Computed values

Task: estimate the optB88-vdW//r²SCAN+rVV10 result for HfCl4 adsorbed on a full inhibitor layer of 1,3-dimethylimidazol-2-ylidene (bound by IMe + H* → C5H9N2*; 0.8 per nm²) on a-HfO2 slab with 6.7 surface OH per nm² (1.19 nm² cell) (remark: not checked against measurements; one patch of a glass that a learned potential made).
Answer: E_ads of the molecule (negative = bound) -3.06 eV

Task: estimate the transition-state theory on HSE06-D3(BJ)//r²SCAN+rVV10 result for the reaction N-H* + Hf(NEtMe)4 → N-Hf(NEtMe)3* + HNEtMe (Hf(NEtMe)4 = tetrakis(ethylmethylamido)hafnium) on (101) surface of α-cristobalite SiO2 at a coverage of 4.9 NH2 nm⁻² (1.63 nm² cell, gas at 10 Pa) (remark: r2SCAN+rVV10 missed its lab check on sticking probabilities; the slab has a lower form; the surface is metastable, as it has a lower form).
Answer: log10 of the site-normalized net reaction rate in s⁻¹ at 150 °C, with competing channels neglected 0.9, log10 of the site-normalized net reaction rate in s⁻¹ at 250 °C, with competing channels neglected -0.3, log10 of the site-normalized net reaction rate in s⁻¹ at 350 °C, with competing channels neglected -1.1 and log10 of the site-normalized net reaction rate in s⁻¹ at 450 °C, with competing channels neglected -1.7